{"compound": "EtSH adsorbed on fluorinated monoclinic HfO2(-111), with 18.3 F per nm²", "system": "coverage 0.76 per nm², intact", "method": "r²SCAN+rVV10", "remark": "the surface is metastable, as it has a lower form; a bond of the surface opens", "shortest adsorbate–surface S–Hf distance [angstrom]": 2.91}